Simulation summary

ZrTiSi2 in Pmn21, -1.5% biaxial strain in the (001) plane by PET-OMAD-S (machine-learned potential) => volume 16 Å³/atom
TiAl2 in Cmmm, +2.4% uniaxial strain along [100], other dimensions held by r²SCAN+rVV10 => density of states within about 0.2 eV of the Fermi level 0.428 states/eV per atom
ordered Mg0.75Zn0.25O in No. 221, sheared by +1.2% between the [001] and [110] axes by GGA-PBE => energy relative to the unstrained cell 0.541 meV/atom, shear stress 1.500 GPa
tantalum niobium oxide (TaNbO5) in No. 11 by GGA-PBE => calculated band gap 2.2 eV